First-principles data

With r²SCAN, we obtain for YIr2Ge2 (P4/nmm, no. 129) a DOS within ~0.2 eV of E_F of 0.429 states/eV per atom.
Calculations on LaY3Zn3Ga (R-3m, no. 166) (R-3m order with 25% unlike pairs) with HSE (remark: doubtful: it includes the strain energy of another functional's geometry) yield a configurational energy relative to the ordered R3m structure containing 50% unlike pairs of -3.280 meV/atom.
Calculations on AuMgBi (P3m1, no. 156) with HSE yield a theoretical energy gap of 0.0 eV.
With GGA-PBEsol, we obtain for WV4 (I4/m) a volume of 14 A^3/atom.
Calculations on ZrSn5N8 (R-3m, no. 166) with PBE0 yield a theoretical minimum direct band gap of 2.450 eV.
With HSEsol, we obtain for ScPt6Cd (P4/mmm) a bulk elastic modulus of 234 GPa.
With HSE, we obtain for CrRu2Rh6 (C2/m, no. 12) (-1.2% biaxial strain in the (001) plane) a volume of 13 A^3/atom.
Calculations on CoAu3 (Pm-3m, no. 221) with MN15-L (remark: not the ground state) yield a theoretical energy gap of 0.0 eV.
Calculations on Ti2NbCo6Ni3 (R3m) (+1% biaxial strain in the (11-20) plane) with GGA-PBEsol yield a theoretical energy gap of 0.0 eV.
Calculations on GeS2 (P3121) with WC yield an electron effective mass of 0.51 m0.
With r²SCAN, we obtain for Ag2SiS3 (Cc, no. 9) a calculated density of 4.455 g/cm^3, an average distance from each atom to its closest neighbor of 2.242 Å, a unit-cell parameter a of 6.595 Å, a b-axis length of 12.33 Å, a c-axis length of 6.425 Å and a cell angle beta (conventional cell) of 104.0 °. Experimentally, Ag2SiS3 (monoclinic, P21/c) has a density of 4.3988 g/cm³ (calculated from X-ray cell).
With HSE, we obtain for Cd2SeTe (R3m, no. 160) a theoretical minimum direct band gap of 1.085 eV.
With PBEsol+DMFT, we obtain for SrMnSn (P4/nmm, no. 129) (at 1 GPa) a maximum long-time d-shell magnetic moment in the paramagnetic phase of 4.684 Bohr magnetons and a largest instantaneous d-electron local moment of 4.722 Bohr magnetons.
Calculations on FeGe2F6 (P-1, no. 2) (-2% biaxial strain in the (001) plane) with HSE yield a magnetic moment of 0.4 μB/atom.
With GGA-PBEsol, we obtain for HfPdCuIn (F-43m, no. 216) a frequency of the lowest Γ-point optical mode (negative values denote imaginary frequencies) of 116.0 cm^-1.
With SevenNet-0 (machine-learned potential), we obtain for Nb3PdO8 (Cm, no. 8) (remark: doubtful: the cell is unstable against strain in DFT) a polycrystalline shear modulus in the Voigt-Reuss-Hill approximation of 19.40 GPa, a VRH Young's modulus of 51.52 GPa, a Poisson's ratio from the Hill-averaged bulk and shear moduli of 0.328, a polycrystalline longitudinal elastic wave velocity v_l of 4.174 km s⁻¹, an aggregate shear-wave velocity V_S of 2.112 km s⁻¹ and a θ_D from elastic constants of 277.9 K.
Calculations on Fe7Ni2 (P-31m, no. 162) with MACE-MPA-0 (machine-learned potential) (remark: without LO-TO splitting) yield an ω_max(Γ) of 199 cm^-1.
Calculations on W2Ru3Ni (Cm, no. 8) with optPBE-vdW yield a DOS within ~0.2 eV of E_F of 1.117 states/eV per atom.
Calculations on Be2Mg3SSe4 (I-4m2, no. 119) with r²SCAN (remark: without LO-TO splitting) yield an ω_max(Γ) of 527 cm^-1.
With r²SCAN, we obtain for Sr2BaAsPO8 (R3m) (remark: doubtful) a hole effective mass (harmonic mean over directions) of 2.543 m0.
Calculations on C2H4P4 (Cc, no. 9) with TPSSh yield a theoretical energy gap of 1.8 eV.
Calculations on ZrTaSiGe (Pmmm, no. 47) with rev-vdW-DF2 yield a DOS within ~0.2 eV of E_F of 0.494 states/eV per atom and a Fermi-surface average of v_F of 5.962 10⁵ m/s.
Calculations on Mn3Co2Pt3Ni4 (P2/m) (+3.38% shear strain between [100] and [010]) with LDA (VWN) yield a DOS within ~0.4 eV of E_F of 1.321 states/eV per atom, a spin polarization around the Fermi energy of 11.46 % and a largest local spin magnetic moment μ_spin of 3.036 Bohr magnetons.
With B3PW91, we obtain for Sb2STe2 (P2/m) (+2% uniaxial strain along [010]) a strong-absorption edge at α = 10 × 10⁴ cm⁻¹ of 1.464 eV, a R at 589 nm of 60.50 %, an index of refraction n for 589 nm light of 6.273, an extinction coefficient κ (λ = 589 nm) of 3.259, an index of refraction n for 193 nm light of 1.006 and an extinction coefficient κ (λ = 193 nm) of 1.823.
With GGA-PBEsol, we obtain for GdMnSi (P4/nmm, no. 129) a volume of 18 A^3/atom.
Calculations on antimony trisulfide (P2_1/m, no. 11) with HSE06+D3 yield a median photon energy of the optical transitions of 3.734 eV.
With r²SCAN, we obtain for Ca2Ag2CuNi7 (Pm) a unit-cell parameter a of 4.918 Å, a b-axis length of 4.894 Å, a c-axis length of 6.936 Å, a calculated density of 7.662 g/cm^3, an average distance from each atom to its closest neighbor of 2.573 Å and a cell angle beta (conventional cell) of 90.25 °.
With HSE, we obtain for Y2Pt3PdSn2 (P3m1) (remark: without LO-TO splitting) an ω_max(Γ) of 183 cm^-1.
Calculations on SnGe5N8 (F-43m, no. 216) with DD-PBE0 yield a theoretical minimum direct band gap of 3.189 eV.
Calculations on SnGe6Se3S2Te2 (Imm2, no. 44) (at 1 GPa) with r²SCAN yield a unit-cell parameter a of 3.937 Å, a b-axis length of 5.754 Å, a c-axis length of 29.80 Å, a calculated density of 5.464 g/cm^3, an average distance from each atom to its closest neighbor of 2.635 Å and a smallest first-neighbour distance of sulfur of 2.508 Å.
Calculations on ScSb2 (P4/nmm, no. 129) with MACE-MPA-0 (machine-learned potential) yield a volume of 25 A^3/atom.
Calculations on CrZrNbN3 (I4mm, no. 107) with r²SCAN (remark: doubtful) yield a formation enthalpy of -1.2 eV/atom.